Task: estimate the PET-OMat-S (machine-learned potential) result for Sr2InAl7 intermetallic in C222, no. 21.
Answer: enthalpy of formation -0.23 eV per atom